We ran r2SCAN ΔSCF on r2SCAN+rVV10 geometries on a surface Zr atom (bonded to 6 O, and to Cl of the adsorbate; 1.7 Å below the adsorbate-free surface's top heavy atom) beside reacted Cl2 (split into Cl (on Zr) and ClHO (with OH from the slab, on Zr)) on hydroxylated m-ZrO<sub>2</sub>(-111) slab with 4.5 bridge-bonded OH per nm² of surface (0.75 nm⁻² coverage) (remark: its lab check passed, but had no case like this; other products may be lower; less sure for a transition metal in a compound) and found that its binding energy offset of the zirconium 3d5/2 photoemission peak from the substrate's own peak is 0.05 eV, its initial-state component of the Zr 3d5/2 binding energy shift with respect to the substrate line is 0.03 eV and its relaxation contribution to the Zr 3d5/2 chemical shift with respect to the substrate peak is 0.02 eV.